First-principles data

MoHf4C5 (R-3m, rhombohedral), neutral C_{i} defect, 30-atom supercell; PBEsol; density of states within about 0.4 eV of the Fermi level: 0.227 states/eV per atom